Simulation summary

| formula | symmetry | system | functional | remark | result |
|---|---|---|---|---|---|
| magnesium oxide (MgO) | Fm-3m, #225 | H–N complex (H_i–N_O), charge 0, C3v symmetry, local vibrational mode: the highest of 2, mainly a stretch of N-H | r²SCAN | - | anharmonic fundamental wavenumber (along this mode alone) 3299 cm-1; anharmonic first-overtone wavenumber 6429 cm-1; anharmonic fundamental wavenumber (with D in place of H) 2444 cm-1; anharmonic H/D wavenumber ratio 1.350; anharmonic change of the wavenumber (from the harmonic one) -4.8 % |
| monoclinic HfO2 | P21/c | Al on Hf's site next to interstitial H, charge 0, C1 symmetry, local vibrational mode: the highest of 2, mainly a stretch of O-H | r²SCAN | - | anharmonic fundamental wavenumber (along this mode alone) 3458 cm-1; anharmonic first-overtone wavenumber 6745 cm-1; anharmonic fundamental wavenumber (with D in place of H) 2546 cm-1; anharmonic H/D wavenumber ratio 1.358; anharmonic change of the wavenumber (from the harmonic one) -4.5 % |
| Si-I | - | H–Pd complex (H_i–Pd_Si), charge -1, C1 but nearly Cs symmetry, local vibrational mode: the only one, mainly a stretch of Pd-H | r²SCAN | the structure may be metastable in r2SCAN; the ground state's spin is unsure | anharmonic fundamental wavenumber (along this mode alone) 1766 cm-1; anharmonic first-overtone wavenumber 3450 cm-1; anharmonic fundamental wavenumber (with D in place of H) 1270 cm-1; anharmonic H/D wavenumber ratio 1.390; anharmonic change of the wavenumber (from the harmonic one) -4.2 % |
| wurtzite GaN | P63mc | Mn on Ga's site next to interstitial H, charge +1, Cs symmetry, local vibrational mode: the highest of 4, mainly a stretch of N-H | r²SCAN | - | anharmonic fundamental wavenumber (along this mode alone) 3250 cm-1; anharmonic first-overtone wavenumber 6337 cm-1; anharmonic fundamental wavenumber (with D in place of H) 2398 cm-1; anharmonic H/D wavenumber ratio 1.355; anharmonic change of the wavenumber (from the harmonic one) -4.8 % |
| alpha-quartz SiO2 | - | H–S complex (H_i–S_O), charge -1, C1 symmetry, local vibrational mode: the only one, mainly a stretch of Si-H | r²SCAN | - | anharmonic fundamental wavenumber (along this mode alone) 2179 cm-1; anharmonic first-overtone wavenumber 4305 cm-1; anharmonic fundamental wavenumber (with D in place of H) 1573 cm-1; anharmonic H/D wavenumber ratio 1.385; anharmonic change of the wavenumber (from the harmonic one) -2.5 % |
| wurtzite ZnO | P63mc, #186 | H–H complex (H_i–H_i), charge 0, C3v symmetry, local vibrational mode: the highest of 3, mainly a stretch of H-H | r²SCAN | - | anharmonic fundamental wavenumber (along this mode alone) 4024 cm-1; anharmonic first-overtone wavenumber 7779 cm-1; anharmonic fundamental wavenumber (with D in place of both H) 2902 cm-1; anharmonic H/D wavenumber ratio 1.387; anharmonic change of the wavenumber (from the harmonic one) -6.1 % |